* MnGaSn [I4/mmm]: r2SCAN DOS within ~0.2 eV of EF 0.438 states/eV per atom, spin polarization ratio near the Fermi energy -31.63 %, largest local spin magnetic moment μ_spin 3.693 μ_B
* Fe1 Pt6 V2 (10-10) surface [No. 189], 12.7 Å film: PBEsol (remark: not the ground state; doubtful: the cells may be in different spin or electronic states, so their differences needn't come from the stated change) DOS within ~0.2 eV of EF 0.868 states/eV per atom, spin polarization ratio near the Fermi energy -16.02 %, largest local spin magnetic moment μ_spin 3.023 μ_B
* Ge2 Si2 Y3 [No. 12]: LDA DOS within ~0.2 eV of EF 0.447 states/eV per atom
* C4 Hf2 Mo1 Nb1 (11-20) surface [No. 160], 8.0 Å film: MS0 DOS within ~0.2 eV of EF 0.324 states/eV per atom